Calculated properties

- Ga-Zn-O in the amorphous phase (Ga:Zn at. ratio 1:1), Ga atom (bonded to 4 O; 2.99 Å from the defect) at an O vacancy with one H 2.2 Å away (charge -1; as H on metal; the missing O was bonded to 2 Ga and 2 Zn; the metals nearest to the vacant site are Ga at 1.4 Å, Ga at 1.6 Å, Zn at 2.1 Å, Zn at 2.6 Å and Zn at 2.7 Å): r2SCAN (remark: not checked against measurements; a learned potential made the glass; metals trap two of the electrons; without the cell's charged background, about 0.2 eV higher per unit of positive charge; with the core hole its sign may differ) initial-state Ga 1s core-level binding energy shift relative to the Ga average in the defect-free film -0.05 eV, initial-state Ga 1s core-level binding energy shift relative to the same atom in the defect-free structure 0.10 eV
- tantalum at the [1-10] tilt Σ11 (332) symmetric coincidence-site-lattice grain boundary in FCC Cu, solute concentration at the boundary of 1 atom/1.20 nm²: PBEsol (remark: the same calculation in r2SCAN missed its lab check) E_seg at the most favorable segregation site, relative to a substitutional site in bulk Cu (negative if bound) -0.45 eV
- TiF3 adsorbed on Si/Ti-terminated Ti5Si3(0001): r²SCAN+rVV10//rev-vdW-DF2 (remark: the same calculation in rev-vdW-DF2 missed its lab check on binding energies; run without spin, with rev-vdW-DF2's change with spin added; the program warned about an electronic state) adsorption free energy in the harmonic approximation at 200 °C and 10 Pa -2.37 eV, adsorption free energy in the harmonic approximation at 300 °C and 10 Pa -2.09 eV, adsorption free energy in the harmonic approximation at 400 °C and 10 Pa -1.81 eV
- aqueous cleavage of the Ge-Si bond of Ge(OH)2-Si on an edge of a ten-atom cage cut from silicon and capped with H, as on a (100) face, with Si elsewhere (a cluster model of SiGe) by water, 3 additional explicit water molecules, pure water, direct pathway without an adduct: LC-ωPBE-D3(BJ)/SMD//B3LYP-D4 (remark: this method missed its lab check; rough, as its top isn't a saddle; ωB97M-V's barriers for Ge and SiGe are far above those from measured etch rates) activation free energy at 25 °C (largest rise from the reactants or any earlier minimum) 149.2 kJ mol⁻¹, lg(k/s⁻¹) per bond from Eyring theory in pure H2O at 25 °C -13.3
- hexagonal TaSi₂ (tantalum disilicide) in P6₂22, hexagonal, hafnium diffusion via vacancies, replacing tantalum, with a tantalum-site vacancy as its partner: RPBE on r²SCAN geometries (remark: the same calculation in r2SCAN missed its lab check; an upper bound) activation energy of diffusion at a fixed vacancy concentration 5.31 eV
- F on O's site in amorphous Ga-Zn oxide (Ga:Zn = 5:1), charge -1, as a fluoride ion, with two electrons trapped near it, with F bonded to Ga at 1.83 Å, Ga at 2.16 Å: r2SCAN (remark: a learned potential made the glass) maximum harmonic wavenumber ν̃_max of the defect atoms, host held fixed 498 cm⁻¹, Bader charge of that F -0.79 e
- cubic AlSc in Pm-3m, cubic, antisite disorder, Bragg–Williams order parameter 0.00, with 1 for perfect order and 0 for complete disorder, initialized ferromagnetically: PBEsol (remark: the lattice partly rebuilt itself on relaxing; a cell changed shape, which a film might not allow; relaxed without spin) Fermi-level DOS per atom 0.90 states/(eV atom), energy per atom relative to the perfect crystal 0.205 eV atom⁻¹
- reaction RuCp2* → Ru(cyclo[CCHCHCHCH])(Cp)* + H* on Ru(0001): harmonic transition-state theory on RPBE//rev-vdW-DF2 (remark: an adsorbate's ring lies on the surface, and has nearly left its metal) log10 of the reverse rate constant in s⁻¹ at 300 °C, per site at unit coverages -3.9
- GaN (gallium(III) nitride), iron-germanium pair (Fe_{Ga}–Ge_{Ga}), charge 0, spin 2, about C1 symmetry, nucleus: Ga with 4 N at 1.91 to 1.96 Å, 3.19 Å from the atom with the most spin: PBEsol on HSE06 geometries (remark: the isotropic part lacks core polarization) isotropic hyperfine parameter a(⁶⁹Ga) 11.5 MHz, Ga-69 dipolar hyperfine constant A_dip (A∥ = A_iso + 2A_dip) 0.91 MHz
- Co(CH₂CHCH₂)(CO)₃/SiH₃Cl thermal ALD of CoSi₂ (Co(CH₂CHCH₂)(CO)₃ dosed first) on Si-terminated CoSi₂(111), doses: 10 Pa for 2 s then 100 Pa for 10 s, with 5 s purges: a mean-field microkinetic model on r²SCAN+rVV10//rev-vdW-DF2 (worse than guessing on published processes) (remark: this model missed its lab check; growth from the precursor alone may be false; the model has no sink for the precursor's carbon, so any that stays limits growth; some by-products' volatility is assumed; saturation is unsure, as dense layers rebuild the surface; unlimited, CVD-like growth from an endless supply of gas, with solid C favoured) net number of Co atoms deposited per unit area per cycle at 300 °C 2.7 atoms/nm², net number of Si atoms deposited per unit area per cycle at 300 °C 5.4 atoms/nm², net number of Co atoms deposited per unit area per cycle at 400 °C 8.7 atoms/nm², net number of Si atoms deposited per unit area per cycle at 400 °C 17 atoms/nm²
- H-terminated 4H-SiC(000-1) (one H per top C atom) after adsorption of 6.1 O per nm², reaction H2O(g) → O(surface) + H2(g), surface area of 0.98 nm² per cell: HSE06//r²SCAN+rVV10 (remark: r2SCAN+rVV10 missed its lab check on metals; a rebuilt layer, which a real surface needn't reach; on the hexagonally stacked one of this polytype's two terraces; this coverage is unstable against its neighbours, or a lower structure was missed) mean differential reaction energy over the range from zero to this coverage 0.37 eV
- bare anatase TiO2(101), surface Ti atom (bonded to 5 O, and to F of the adsorbate; 0.8 Å below the adsorbate-free surface's top heavy atom; one of 2 alike) beside intact adsorbed hexafluorobutadiene, coverage 0.86 per nm²: r²SCAN+rVV10 (remark: at best metastable, as a reacted form is lower) shortest Ti–O bond 1.79 Å, max. Ti-O bond distance 2.04 Å, Ti–F bond length to the adsorbate 2.42 Å
- β-gallia, carbon-iron pair (C_{O}–Fe_{Ga}), minimum-energy configuration at every charge state: HSE06 (remark: the pair may not be bound; not checked against measurements) (+1/0) charge transition level above the VBM 2.69 eV, ∂(ε(+1/0) − E_VBM)/∂P 6 meV/GPa, d[EC − ε(+1/0)]/dP 40 meV/GPa
- clean InAs(110) slab, N atom (in C2H6N; bonded to 2 C, and to In of the surface) of the adsorbed product of the step SiMe3(NMe2) → SiMe3* + NMe2*, 0.64 nm⁻² coverage: PBEsol ΔSCF on r²SCAN+rVV10 geometries (remark: not checked against measurements; the product may have lower forms) ΔBE(N 1s) vs. N bonded to 2 C and 1 Si in Me3SiNMe2(g) -2.12 eV
- gas-phase homolytic dissociation of WOCl₄(thf) into WOCl₃(thf) and an Cl atom, thf: tetrahydrofuran: B2GP-PLYP-D3(BJ)//ωB97X-D3(BJ) (remark: not checked against measurements) dissociation energy at 0 K 2.73 eV
- titanium-doped Zn₂SnO₄ (P₄₁₂₂) (Ti on 3.12% of Zn sites, 7.7 × 10²⁰ Ti atoms per cm³), periodic supercell, dopant charge state q = 0, site next to 6 O, undoped r2SCAN cell parameters, SOC not included: LAK on r²SCAN geometries (remark: the same calculation in HSE06 missed its lab check) Burstein–Moss shift ΔEBM (undoped host, rigid bands, same electron concentration) 0.942 eV, electron optical mass (pristine host, rigid-band model, same carrier concentration) 0.400 mₑ, unscreened free-carrier plasma energy from rigid filling of the undoped host's conduction bands to the same electron concentration 1.63 eV
- aminated monoclinic HfO2(001), with 3.8 bridging NH2 and 3.8 bridging OH per nm², then modified (added HF: 0.9 per nm²), recoil ejection of F from the surface, 1.06 nm² slab at 0 K, F launched along the outward normal from 1.60 Å below the top atom, 2 bonds to substrate Hf: r²SCAN molecular dynamics (remark: not checked against measurements; the fragment may still share charge with the slab where its flight was stopped) est. post-escape outward K.E. of F (recoil energy 10.18 eV) 0.47 eV
- non-crystalline In–Ga–Zn oxide with [In]:[Ga]:[Zn] = 4:1:1, O atom (bonded to 2 In and 1 Ga at 1.96 to 2.11 Å), pristine structure from quench run 6: r²SCAN with semicore states (remark: such values missed their lab check; a learned potential made the glass) nuclear quadrupole coupling constant C_Q of ¹⁷O 3.17 MHz
- c-indium sesquioxide, arsenic replacing oxygen, charge +2, spin 1/2, about C1 symmetry, nucleus: In with 4 O at 2.06 to 2.17 Å and 1 As at 2.43 Å, 2.43 Å from the atom with the most spin: PBEsol on HSE06 geometries (remark: this charge is never the stable one; the isotropic part lacks core polarization) Fermi contact hyperfine parameter a of ¹¹⁵In -78.6 MHz, b(¹¹⁵In) (A∥ = a + 2b) 4.01 MHz
- clean RuAl(110) slab, surface Ru atom (bonded to 6 Al and 4 Ru, and to C and Co of the adsorbate; level with the adsorbate-free surface's top heavy atom) beside intact adsorbed dicobalt hexacarbonyl tert-butylacetylene, 1.00 nm⁻² coverage: r²SCAN ΔSCF on r²SCAN+rVV10 geometries (remark: its lab check passed, but had no case like this; partly dissociated, with a bond stretched by over 18%; at best metastable, as a reacted form is lower) EB(Ru 3d5/2) − EB(substrate Ru 3d5/2) 0.30 eV, initial-state contribution to the substrate-referenced ruthenium 3d5/2 binding-energy shift 0.26 eV, Ru 3d5/2 core-level shift from the substrate line (final-state part only) 0.04 eV
- clean tetragonal W₂N(001) with the β-Mo₂N structure, ordered monolayer of the amine C12H27N (R-NH2 → RNH2*, R = dodecyl), molecules packed at 5.46 per nm², 1 to a cell: rev-vdW-DF2 (remark: not checked against measurements; the uncoated surface has a lower, rebuilt form) per-molecule reaction energy ΔEr (from the uncoated surface and gaseous reactant, ΔEr < 0 favorable) -2.18 eV, areal reaction energy ΔE/A (uncoated surface and gas as reference, ΔE < 0 favorable) -11.9 eV/nm²
- the gas-phase protolysis SnH2(CH3)2 + H2 → SnH3(CH3) + CH4: ωB97M-V//ωB97X-D3(BJ) molar reaction enthalpy ΔrH at T = 298 K -35.3 kJ mol⁻¹, ΔG_rxn (100 °C, 1 bar) -39.2 kJ mol⁻¹, ΔG_rxn (200 °C, 1 bar) -40.0 kJ mol⁻¹, ΔG_rxn (300 °C, 1 bar) -40.4 kJ mol⁻¹, ΔG_rxn (400 °C, 1 bar) -40.7 kJ mol⁻¹
- β-trisilicon tetranitride, germanium-germanium pair (Ge_{Si}–Ge_{Si}), total magnetic moment 1 μB for q = -1 and 0 μB for q = -2, metastable configuration at q = -1: HSE06 (remark: it has rearranged away from the named sites; one charge is never the lowest (negative U); such barriers missed their lab check, and real ones can be far lower) classical electron capture barrier at charge -1 from the configuration coordinate diagram 0.13 eV, Marcus barrier for electron capture in charge state -1 0.27 eV, activation barrier for capture of a hole at charge -2, Marcus model 0.63 eV
- hydroxylated α-Al₂O₃(0001) with 15.3 bridging OH per nm², reaction O-H* + AlHMe2 → O-AlMe2* + H2 (first ligand exchange), in-plane supercell area of 1.37 nm²: HSE06-D3(BJ)//r²SCAN+rVV10 (remark: other bonds change too) calculated transition-state bandgap of the thin slab with surface states included 5.51 eV, calculated HOMO–LUMO gap of the thin slab after reaction (including surface states, any gaseous by-product removed) 5.43 eV, highest occupied level of the slab relative to the vacuum level after the reaction and removal of any gaseous product -6.42 eV, post-reaction slab LUMO (vs. vacuum, any volatile product removed) -0.99 eV